Computed values

According to DFT (r2SCAN), ZnBe2Te3 in Cc (remark: no self-trapped carrier was found) has an E$_{ST}$ (hole) of 0.00 eV. At the DFT (r2SCAN) level, Al$_2$SiSe in I$\bar{4}$2d (remark: no self-trapped carrier was found) shows an E$_{ST}$ (hole) of 0.00 eV. According to DFT (r2SCAN), CuIn2AsTe2 in Cc (remark: no self-trapped carrier was found) has an E$_{ST}$ (hole) of 0.00 eV. At the r2SCAN+rVV10 level, Cd$_2$ZnS$_3$ in Cmc2$_1$ (remark: no self-trapped carrier was found) shows an E$_{ST}$ (hole) of 0.00 eV. At the r2SCAN+rVV10 level, Zn$_2$GeSiN$_4$ in P2$_1$ (remark: no self-trapped carrier was found) shows an E$_{ST}$ (hole) of 0.00 eV. According to r2SCAN+rVV10, MgZn$_2$S$_3$ in Cmc2$_1$ (remark: no self-trapped carrier was found) has an E$_{ST}$ (hole) of 0.00 eV. According to DFT (r2SCAN), Cd$_2$SnSiP$_4$ in I$\bar{4}$ (remark: no self-trapped carrier was found) has an E$_{ST}$ (hole) of 0.00 eV. According to r2SCAN+rVV10, Mg$_2$Sn$_2$AsP$_3$ in C2 (remark: no self-trapped carrier was found) has an E$_{ST}$ (hole) of 0.00 eV. At the DFT (r2SCAN) level, Mg$_4$Sb$_2$O$_9$ in P$\bar{3}$c1 shows an E$_{ST}$ (hole) of 0.73 eV and a single-particle level of the hole polaron measured from the VBM of 1.95 eV. At the DFT (r2SCAN) level, Bi$_3$InTa$_4$O$_{16}$ in P2 shows an E$_{ST}$ (hole) of 0.535 eV and a single-particle level of the hole polaron measured from the VBM of 2.01 eV. According to r2SCAN+rVV10, InSe (indium monoselenide) in R$\bar{3}$m (remark: no self-trapped carrier was found) has an E$_{ST}$ (hole) of 0.00 eV. According to r2SCAN+rVV10, C$_6$O$_3$N$_6$ in P6$_3$/m has an E$_{ST}$ (hole) of 0.61 eV and a single-particle level of the hole polaron measured from the VBM of 1.35 eV. At the DFT (r2SCAN) level, In$_4$SnS$_4$ in Pa$\bar{3}$ (remark: no self-trapped carrier was found) shows an E$_{ST}$ (hole) of 0.00 eV. At the r2SCAN+rVV10 level, Ti(CO$_3$)$_2$ (titanium(IV) carbonate) in Pa$\bar{3}$ shows an E$_{ST}$ (hole) of 0.538 eV and a single-particle level of the hole polaron measured from the VBM of 1.70 eV. According to DFT (r2SCAN), Cu$_2$ZnSiS$_4$ (copper zinc silicon sulfide) in Pc (remark: no self-trapped carrier was found) has an E$_{ST}$ (hole) of 0.00 eV. According to r2SCAN+rVV10, CuCdAlTe$_3$ in I$\bar{4}$2d (remark: no self-trapped carrier was found) has an E$_{ST}$ (hole) of 0.00 eV. According to r2SCAN+rVV10, KNd2AgS4 in Cmcm (remark: no self-trapped carrier was found) has an E$_{ST}$ (hole) of 0.00 eV. According to r2SCAN+rVV10, KInTe$_2$ in I4/mcm (remark: no self-trapped carrier was found) has an E$_{ST}$ (hole) of 0.00 eV. At the DFT (r2SCAN) level, K$_2$Mg$_2$O$_3$ in P2$_1$/c shows an E$_{ST}$ (hole) of 0.733 eV and a single-particle level of the hole polaron measured from the VBM of 1.67 eV. At the r2SCAN+rVV10 level, LiAlTe$_2$ (lithium aluminum telluride) in I$\bar{4}$2d (remark: no self-trapped carrier was found) shows an E$_{ST}$ (hole) of 0.00 eV. At the DFT (r2SCAN) level, Ga4SiC4 in P63mc (remark: no self-trapped carrier was found) shows an E$_{ST}$ (hole) of 0.00 eV.